compound  space group  system  functional  remark  result
ZnSiAsP  I-42d  random alloy  HSE06 hybrid DFT  -  calculated fundamental gap including spin–orbit effects 1.75 eV; calculated E$_g$ bowing factor 0.39 eV
La(SO4)Cl  P21/c  (100) surface, ending in O over SO, from the bulk band edges  r2SCAN meta-GGA  -  IP 8.8 eV
AgZnAlF6  P-31c  In on Zn's site  r2SCAN with HSE06 band edges  further charges may be stable  300 K emission peak width (FWHM) for capture of a VBM hole by the -1 charge state 0.70 eV
GaGeO$_3$  P$\bar{3}$1m  Ga vacancy  r2SCAN with HSE06 band edges  -  ZPL position for electron capture by a center of charge -2 1.42 eV; relaxation energy E$_{rel}$ (electron capture, initial charge -2) 1.16 eV; average phonon energy ⟨ħω⟩ for electron trapping at a defect of charge -2 54 meV; S (Huang–Rhys, lower bound) for e⁻ capture at q = -2 21.5; classical NMP barrier (e⁻ capture, initial charge state -2) 0.01 eV
CaSc$_2$S$_4$  Pnma  Ca vacancy  r2SCAN with HSE06 band edges  further charges may be stable  trap level E$_t$ − E$_v$ (2+/0) 0.06 eV; trap depth E$_c$ − E$_t$ (2+/0) 2.21 eV; trap level E$_t$ − E$_v$ (0/2−) 0.43 eV; trap depth E$_c$ − E$_t$ (0/2−) 1.84 eV
YbAl$_2$Ge$_2$  P$\bar{3}$m1  -  r2SCAN meta-GGA  -  enthalpy of formation -0.5 eV/atom
enargite-type Cu$_3$SbS$_4$  -  S vacancy, Wyckoff 2a (0, 0.18, 0.64), at the chemical potential limit that most favors the defect  r2SCAN with HSE06 band edges  further charges may be stable  defect formation energy E^f for a mid-gap Fermi level 0.73 eV
SrZr(PO$_4$)$_2$  P$\bar{1}$  Li substituting for Sr  DD-RSH-CAM  further charges may be stable  trap level E$_t$ − E$_v$ (0/−) 2.44 eV; trap depth E$_c$ − E$_t$ (0/−) 5.98 eV